gaseous SnH3 (name: tin trihydride) was studied in ωB97X-D3(BJ), where its Sn Hirshfeld charge equals 0.26 e, its charge on each hydrogen atom by Hirshfeld partitioning equals -0.09 e, its Hirshfeld spin population on the Sn atom equals 0.83 and its spin population (Hirshfeld) of each hydrogen atom equals 0.06.
the reaction CH3CH2CH2CH3* → CH3CH2CH2CH2* + H* on Si-terminated ZrSi2(021) (axes c < a < b) was studied in r2SCAN+rVV10//rev-vdW-DF2 (remark: the same calculation in rev-vdW-DF2 missed its lab check; the barrier may be too low, as DFT didn't follow the whole path), where its barrier height from the adsorbed reactant to the transition state equals 1.34 eV and its E_TS − E(gas-phase reactant) equals 0.98 eV.
oxygen vacancy containing a single hydrogen atom, low-density amorphous InGaZnO4, 4.75 g/cc (charge -1, with H bonded to Ga at 1.54 Å, and 2.62 Å from the nearest O) was studied in DFT-r2SCAN (remark: a learned potential made the glass; this method's wavenumbers just missed their lab check), where its maximum harmonic vibrational wavenumber of H equals 1960 1/cm and its Bader charge on H equals -0.41 e.
the gas-phase reaction MoEt6 → MoEt5 + Et was studied in a collision-limit estimate on ωB97M-V//PBE0-D3(BJ) (remark: not checked against measurements), where its common logarithm of an upper bound on the high-pressure-limit rate constant in s⁻¹ at 200 °C equals 12.7.
the gas-phase dissociative electron attachment e⁻ + SiH2Me → SiHMe + H⁻ was studied in r2SCAN-D4//ωB97X-D3(BJ) (remark: not checked against measurements), where its thermodynamic energy threshold E_thr at 0 K equals 2.45 eV.
Within r2SCAN-D4//ωB97X-D3(BJ), gaseous FeCl2(CO)2 (name: dicarbonyldichloroiron) (remark: not checked against measurements) is found to have a vertical ionization potential of 8.97 eV, an EA_vert of 2.05 eV, an EA_adiab of 3.01 eV and an anion vertical detachment energy of 3.22 eV.
Within r2SCAN+rVV10, the Cu(001)/Pca2_1-Hf0.5Zr0.5O2(001)/Cu(001) junction in short circuit (8 cation planes thick, ordered alloy, fcc Cu strained to fit the film, abrupt single-domain model, polarization counted from cubic fluorite) (remark: the same calculation in HSE06 missed its lab check) is found to have an E_C − E_F at the interface that the polarisation points away from of 1.87 eV, a conduction-band offset from the electrode Fermi level (P toward the interface) of 1.95 eV, a hole Schottky barrier height with polarization pointing away from the interface of 2.73 eV and a Schottky barrier for holes Φ_Bp (P toward the contact) of 2.65 eV.
Within HISS, O-vacancy defect near the interface between HfO2 and Si(001) (1.0 Å into the amorphous HfO2 from interface 2, the lower (001) face of Si against HfO2, at a site bonded to 1 Hf + 1 Si) (remark: one site in one model; a lower structure may be missing; the same calculation in HSE06 missed its lab check) is found to have an ε(+2/+1) − E_VBM, Si of 0.07 eV.
Within r2SCAN on r2SCAN+rVV10 geometries, a C atom (in C2H6Al; bonded to 3 H and Al; one of 2 alike) of the adsorbed product of the step N-H* + AlMe3 → N-AlMe2* + CH4 on β-Si3N4 (0001) with surface densities of 6.0 nm⁻² for NH2 and 6.0 nm⁻² for NH (coverage 0.67 per nm²) (remark: the product may have lower forms) is found to have a Bader charge on C in the ground state of -0.64 e, a C Bader charge (core-hole state, incl. hole charge) of -1.32 e, a Bader electrons gained by the adsorbate upon core-hole creation (overestimates the charge transfer) of 0.15 and a difference between the highest and lowest initial-state C 1s shifts of like atoms of 0.09 eV.
Within PBEsol ΔSCF on HSE06 geometries, an O atom (bonded to 4 Hf at 2.08 to 2.41 Å; 3.5 Å into the amorphous HfO2 from the SiO2/HfO2 interface nearest the channel's lower face) in a stack of HfO2/SiO2 on Si(110) (remark: atoms' shifts narrowly missed their lab check; one small model of the interface; includes this model's interface dipole) is found to have a ΔE_B(O 1s) relative to the average inside the amorphous SiO2 on the upper channel face of -1.38 eV, an O 1s initial-state shift with respect to the average binding energy in the interior of the amorphous SiO2 on top of the channel of -0.23 eV and a screening term in ΔE_B(O 1s), with zero at the interior mean of the a-SiO2 film on the top surface of the channel of -1.15 eV.
Within ωB97M-V//ωB97X-D3(BJ), gaseous BaS (name: barium monosulfide) is found to have a ΔE_relax (cation, neutral geometry → cation geometry) of -0.25 eV and a negative-ion energy change on relaxing from the neutral's geometry of -0.09 eV.
Within rev-vdW-DF2, the transfer of 2 WOCl4 units from the solid to the gas phase as W2Cl8O2 (chain structure, space group I4, 1 formula unit per primitive cell) (remark: this method missed its lab check on differences between like compounds; probably too high, as the crystal has no thermal expansion or disorder) is found to have a ΔS_sub(298 K, 1 bar) of 286 J/(mol K).